Simulation summary

HfSTe, two-dimensional crystal by PBE+D3(BJ) → mean density of states in a window of roughly ±0.2 eV centred on E_F 0.224 states/eV per atom
TaS2, sheet, two layers, turned 180°, S over Ta by PBE+D3(BJ) → mean density of states in a window of roughly ±0.2 eV centred on E_F 0.748 states/eV per atom, bilayer E_bind per unit area 0.505 J/m2
VS2, two-dimensional crystal by PBE+D3(BJ) → mean density of states in a window of roughly ±0.2 eV centred on E_F 0.342 states/eV per atom, spin polarization near the Fermi level -8.47 %, largest on-site spin moment 0.868 μB
In2GaSe4, two-dimensional crystal, bilayer, one layer rotated by 180°, Se directly above In by LDA → mean density of states in a window of roughly ±0.2 eV centred on E_F 0.441 states/eV per atom
GeSe2, two-dimensional crystal, double layer, interlayer rotation 180°, Se–Se eclipsed across the interface by PBE+D3(BJ) → mean density of states in a window of roughly ±0.2 eV centred on E_F 0.298 states/eV per atom, bilayer E_bind per unit area 0.234 J/m2
SnSeTe, sheet, two layers, turned 180°, Te over Se by revPBE+D3(BJ) → mean density of states in a window of roughly ±0.2 eV centred on E_F 0.371 states/eV per atom, bilayer E_bind per unit area 0.344 J/m2
Al2GeI2, two-dimensional crystal by r2SCAN+D3(BJ) → mean density of states in a window of roughly ±0.2 eV centred on E_F 0.185 states/eV per atom
NbS2, two-dimensional crystal, two monolayers in the same orientation, sulfur above sulfur by PBE+D3(BJ) → mean density of states in a window of roughly ±0.2 eV centred on E_F 0.838 states/eV per atom, bilayer E_bind per unit area 0.383 J/m2
NbSSe, two-dimensional crystal, untwisted bilayer, Se facing a hollow of the other layer by r²SCAN → mean density of states in a window of roughly ±0.2 eV centred on E_F 0.877 states/eV per atom
TaSe2, sheet, two layers, parallel, Se over a hollow by PBE → mean density of states in a window of roughly ±0.2 eV centred on E_F 0.783 states/eV per atom
FeBr2, two-dimensional crystal, double layer, interlayer rotation 180°, Br over a subsurface Br site by PBEsol → mean density of states in a window of roughly ±0.2 eV centred on E_F 0.901 states/eV per atom, spin polarization near the Fermi level -100 %, largest on-site spin moment 3.488 μB
TiSSe, two-dimensional crystal, parallel-stacked bilayer, S on top of Ti by rev-vdW-DF2 → mean density of states in a window of roughly ±0.2 eV centred on E_F 0.228 states/eV per atom, bilayer E_bind per unit area 0.330 J/m2
ZrTe2, sheet by r²SCAN → mean density of states in a window of roughly ±0.2 eV centred on E_F 0.286 states/eV per atom
YInCl2, two-dimensional crystal, bilayer, one layer rotated by 180°, Cl directly above In by LDA → mean density of states in a window of roughly ±0.2 eV centred on E_F 0.992 states/eV per atom, bilayer E_bind per unit area 0.196 J/m2
TaSTe, sheet, two layers, turned 180°, S over S by PBEsol → mean density of states in a window of roughly ±0.2 eV centred on E_F 0.737 states/eV per atom
CrSe2, sheet, two layers, parallel, Se over Cr by LDA → mean density of states in a window of roughly ±0.2 eV centred on E_F 0.819 states/eV per atom, spin polarization near the Fermi level 84.61 %, largest on-site spin moment 2.292 μB
FeI2, two-dimensional crystal, two monolayers in the same orientation, iodine above iodine by PBE → mean density of states in a window of roughly ±0.2 eV centred on E_F 1.317 states/eV per atom, spin polarization near the Fermi level -99.99 %, largest on-site spin moment 3.286 μB
In2Te3, two-dimensional crystal, 2L, θ = 0°, Te aligned over a deeper Te atom by PBE+D3(BJ) → mean density of states in a window of roughly ±0.2 eV centred on E_F 0.357 states/eV per atom, bilayer E_bind per unit area 0.501 J/m2
ZrSeTe, two-dimensional crystal, parallel-stacked bilayer, Se on top of Te by PBE+D3(BJ) → mean density of states in a window of roughly ±0.2 eV centred on E_F 0.251 states/eV per atom, bilayer E_bind per unit area 0.300 J/m2
MnS2, sheet, two layers, parallel, S over S by PBE+D3(BJ) → mean density of states in a window of roughly ±0.2 eV centred on E_F 0.328 states/eV per atom, spin polarization near the Fermi level -20.71 %, largest on-site spin moment 2.658 μB, bilayer E_bind per unit area 0.254 J/m2
SbGaSe2Te, two-dimensional crystal, double layer, interlayer rotation 180°, Se–Se eclipsed across the interface by PBE+D3(BJ) → mean density of states in a window of roughly ±0.2 eV centred on E_F 0.150 states/eV per atom, bilayer E_bind per unit area 0.441 J/m2
Cr2S2Se, sheet, two layers, parallel, S over Cr by LDA → mean density of states in a window of roughly ±0.2 eV centred on E_F 0.810 states/eV per atom, spin polarization near the Fermi level 18.36 %, largest on-site spin moment 1.921 μB
SnSTe, two-dimensional crystal, two monolayers in the same orientation, tellurium above tellurium by rev-vdW-DF2 → mean density of states in a window of roughly ±0.2 eV centred on E_F 0.420 states/eV per atom, bilayer E_bind per unit area 0.314 J/m2
Ge2P2Te, two-dimensional crystal, parallel-stacked bilayer, P on top of Ge by PBE+D3(BJ) → mean density of states in a window of roughly ±0.2 eV centred on E_F 0.385 states/eV per atom, bilayer E_bind per unit area 0.515 J/m2